Calculated properties

Compound  Space group  System  Functional  Remark  Result
β-Ga2O3  -  C_O center, threefold-coordinated O site (two tetrahedral Ga neighbors), +4 charge state, C relaxed off-site, resembling an interstitial-vacancy pair  HSE06  rough, as an atom is too loosely held to be harmonic  smallest eigenvalue of the on-site force-constant matrix of C 12.2 eV/Å²; intermediate principal value of the onsite force-constant tensor Φ_ii of the carbon atom 44.9 eV/Å²; largest eigenvalue of the on-site force-constant matrix of C 68.3 eV/Å²
Si  Fd-3m  ordered alloy with As on 1 of 8 Si sites, neutral Si7As cell of symmetry P-43m, in shear on (111) along [11-2], other stresses relaxed  r²SCAN  -  relative change in shear-plane spacing at 1.4% shear strain 0.0 %; relative change in shear-plane spacing at 3.5% shear strain 0.2 %; relative change in shear-plane spacing at 7% shear strain 0.6 %; relative change in shear-plane spacing at 10.5% shear strain 0.9 %; relative change in shear-plane spacing at 14% shear strain 1.2 %; relative change in shear-plane spacing at 17.5% shear strain 1.3 %
CH3F(a) → CH3(a) + F(a) on the Mo(110) facet  -  -  r2SCAN+rVV10//rev-vdW-DF2  the same calculation in rev-vdW-DF2 missed its lab check  forward activation barrier from the adsorbed reactant 0.73 eV; E_TS relative to the gas-phase reactant 0.27 eV
amorphous Al2O3 on amorphous SiO2  -  O vacancy (charge +2; 4.4 Å into the amorphous Al2O3 from the interface; nearest its centre are O at 1.6 Å, Al at 1.8 Å and Al at 1.9 Å) in a stack  PBEsol on HSE06 geometries  atoms' shifts narrowly missed their lab check; one small model of the interface; includes a wider rearrangement of the stack  initial-state shift in the 1s binding energy of one oxygen atom caused by the defect centered 2.6 Å away 0.92 eV; initial-state shift in the 1s binding energy of one oxygen atom caused by the defect centered 2.7 Å away 2.85 eV; initial-state shift in the 2p binding energy of one aluminum atom caused by the defect centered 2.9 Å away 0.94 eV; initial-state shift in the 1s binding energy of one oxygen atom caused by the defect centered 2.9 Å away 0.71 eV; initial-state shift in the 1s binding energy of one oxygen atom caused by the defect centered 3.1 Å away 0.84 eV; initial-state shift in the 1s binding energy of one oxygen atom caused by the defect centered 3.3 Å away -0.68 eV
gas-phase ion-pair formation e⁻ + Zn(CH2Ph)Cl → Zn(CH2Ph)⁺ + Cl⁻ + e⁻  -  -  PBE0-D3(BJ)//ωB97X-D3(BJ)  not checked against measurements  E_th (thermochemical, 0 K) 7.64 eV
an isolated pair of neutral Cl and Cd atoms  -  lowest electronic state found, positive if the Cd end is positive  scalar-relativistic r2SCAN  -  net electric dipole at a pair distance of 0.25 Å -0.46 D; net electric dipole at a pair distance of 0.3 Å -0.52 D; net electric dipole at a pair distance of 0.35 Å -1.88 D; net electric dipole at a pair distance of 0.4 Å -3.54 D; net electric dipole at a pair distance of 0.5 Å -2.77 D; net electric dipole at a pair distance of 0.6 Å -2.36 D
gas-phase dissociative ionization e⁻ + RuEt → Ru + C2H5⁺ + 2 e⁻  -  -  CCSD(T)//ωB97X-D3(BJ)  not checked against measurements; a species has a lower, rearranged form; an atom's spin-orbit lowering may be too small  E_th (thermochemical, 0 K) 10.20 eV
rutile SnO2  P42/mnm  Mg on Sn's site, charge 0, spin 1, about C2v symmetry, nucleus: Sn with 6 O at 2.01 to 2.15 Å, 2.15 Å from the atom with the most spin, mean of 2 alike  DD-PBE0 on HSE06 geometries  the isotropic part lacks core polarization  Fermi contact term of the ¹¹⁹Sn hyperfine interaction 71.6 MHz; anisotropic part (A∥ − a)/2 of the ¹¹⁹Sn hyperfine interaction 2.78 MHz
TiO2 (anatase, 8 f.u.) with La on 1 of the Ti sites and F on 1 of the O sites  -  stress-free P1 cell, most stable atomic arrangement found, axes from the ideal anatase lattice (a ≤ b), evaluated for a single domain at 0 K with strain clamped  GGA-PBEsol  the same calculation in r2SCAN+rVV10 missed its lab check; a very soft mode makes the permittivity uncertain along one axis; functionals give different space groups; the cell is polar, so this may be a frozen ferroelectric's response  mean static dielectric constant ε_0 71.3; a-axis static dielectric constant 39.5; static permittivity ε_b 144; static ε_r along c 30.3
clean Si(001)-2×1, strained by −3.0% in its plane  -  reaction Ge (adatom) + Si (top layer) → Ge (top layer) + Si (adatom) (an adatom's exchange into the top layer), 2.22 nm² cell  r2SCAN+rVV10  not checked against measurements; a spin crossing wasn't calculated; a structure isn't fully relaxed; its electronic state is in doubt  E_a 1.29 eV; reverse activation energy 0.99 eV
Pd  Fm-3m, cubic  H_i center, global minimum before adding zero-point vibrational energy, hydrogen 4-coordinated by palladium  r²SCAN  run without spin, though r2SCAN would give the crystal moments  ħω_min of the three H normal modes (frozen host) 125 meV; second-lowest of the three local vibrational mode energies of H (host atoms fixed) 125 meV; highest vibrational mode energy ħω of H (host atoms fixed) 125 meV
CH3CH(CH3)NCCH2* on Al/Ni-terminated NiAl(110)  -  -  optB88-vdW//rev-vdW-DF2  the same calculation in rev-vdW-DF2 missed its lab check on binding energies  harmonic free energy of adsorption at 10 Pa and 200 °C -0.37 eV; harmonic free energy of adsorption at 10 Pa and 300 °C -0.07 eV; harmonic free energy of adsorption at 10 Pa and 400 °C 0.23 eV
amorphous indium gallium zinc oxide with an atomic ratio of In:Ga:Zn = 2:1:2  -  In atom (bonded to 6 O at 2.08 to 2.34 Å), non-defective cell, melt-quench realization 2  LAK on r2SCAN geometries  such values missed their lab check, which had only other elements; a learned potential made the glass  QCC C_Q for In-115 199 MHz
singly coordinated O bonded to one Al near the a-Al2O3/monolayer WSe2 interface  -  at a depth of 1.0 Å in amorphous Al2O3 from interface 2  HSE06+D3(BJ)  one site in one model; one charge is only metastable; a nearby site is lower; a lower state of another sort isn't counted; the defect moves or rebonds away from this site; this method missed its lab check  (0/-1) charge transition level above the VBM of monolayer WSe2 -0.44 eV; transition level below conduction band of monolayer WSe2 (0/-1) 2.19 eV; defect level (0/-1) above E_V of a-Al2O3 1.78 eV; trap depth below the conduction band of amorphous Al2O3, 0/-1 transition 3.66 eV
amorphous indium gallium zinc oxide with an atomic ratio of In:Ga:Zn = 1:1:2  -  O atom (bonded to 2 In and 2 Zn; 2.94 Å from the defect) at interstitial H (charge -1; as H on metal; nearest metals Ga at 1.6 Å, Zn at 1.9 Å, Zn at 2.3 Å, In at 3.0 Å and Zn at 3.2 Å)  HSE06 on r2SCAN geometries  such values missed their lab check; a learned potential made the glass; usually not the lowest form at this charge; includes a lasting rearrangement of the glass  ¹⁷O quadrupole coupling constant (C_Q) -2.00 MHz
wurtzite GaN  -  B_Ga-V_Ga pair, charge -1, spin 1, about C1 symmetry, nucleus: Ga with 4 N at 1.92 to 1.96 Å, 5.26 Å from the atom with the most spin  DD-PBE0 on HSE06 geometries  the isotropic part lacks core polarization  Fermi contact term for ⁶⁹Ga -46.9 MHz; Ga-69 dipolar hyperfine constant A_dip (A∥ = A_iso + 2A_dip) 0.41 MHz
Mg+Ti co-substituted rocksalt GaN (cation-site fractions: 16.7% Mg, 16.7% Ti)  -  relaxed lattice parameters and positions (zero stress), one Ga32Mg8Ti8N48 SQS, no configurational averaging  r2SCAN+rVV10  -  volume/cation 18.99 Å3
tetragonal (P42/nmc) ZrO2 with Ti on 6.25% of the cation sites  -  clamped to the polar phase's (111) plane at -1% biaxial strain, in its own lowest orientation, one quasi-random Zr30Ti2O64 cell  GGA-PBEsol  not checked against measurements  ε_∞ (mean) 5.62
gas-phase dissociative attachment (e + SiF2(OSiH3) → SiH3O + SiF2⁻)  -  -  ωB97M-V//ωB97X-D3(BJ)  not checked against measurements  E_th (thermochemical, 0 K) 3.19 eV
bare Co(0001) surface  -  ordered monolayer of the amine C12H27N (R-NH2 → RNH2*, R = dodecyl), molecules packed at 3.81 per nm², 1 to a cell  rev-vdW-DF2  this kind of calculation missed its lab check; such changes were mostly too negative  work function change upon coating -2.59 eV
gaseous SiF3  -  name: silicon trifluoride  ωB97X-D3(BJ)  -  Hirshfeld charge on Si 0.55 e; Hirshfeld charge per F atom -0.18 e; Hirshfeld spin on Si 0.78; spin population (Hirshfeld) of each fluorine atom 0.07
oxygen vacancy in amorphous InGaZnO4  -  averaged across samples  HSE06 + transition-state theory with r2SCAN prefactors  a learned potential made the glass; not checked against measurements  defect diffusivity at 100 °C in charge state +2, as log10(D in cm²/s) -19.9; defect diffusivity at 200 °C in charge state +2, as log10(D in cm²/s) -16.0; defect diffusivity at 300 °C in charge state +2, as log10(D in cm²/s) -13.4; defect diffusivity at 400 °C in charge state +2, as log10(D in cm²/s) -11.6
beta-Si3N4  P63/m  Pt on Si's site, net spin 1 μB at charge -3 and 0 μB at charge -4  HSE06  an unsure charge correction  ΔQ in the one-dimensional configuration coordinate diagram (-3/-4) 4.42 amu^½ Å; maximum displacement of any atom between the q = -3 and q = -4 geometries 0.28 angstrom
SnF3I → SnF3 + I (gas phase)  -  -  CCSD(T)//ωB97X-D3(BJ)  not checked against measurements  bond cleavage energy at 0 K 2.52 eV